DFT results

Compound, Case, Method, Remark, "ICOHP_avg,before of retained Pd–Pd back bonds for surface Pd that ends up bonded to 1 added F [eV]", "⟨ICOHP⟩ of intact Pd–Pd backbonds, after modification, surface Pd with 1 added F [eV]"
"palladium (111) surface, bare before adsorption, with 15.3 × 10¹⁴ F atoms/cm² adsorbed", cell area 0.79 nm², r²SCAN+rVV10, "a rebuilt layer, which a real surface needn't reach; from a provisional projection; its electronic state is in doubt; r2SCAN+rVV10's magnetism here may be an artefact", -0.89, -0.88